DFT results

With PBEsol+SOC, we obtain for Au1 Ta1 in P4/mmm, No. 123 a density of states within about 0.2 eV of the Fermi level of 0.707 states/eV per atom and a mean Fermi velocity of 5.992 10⁵ m/s.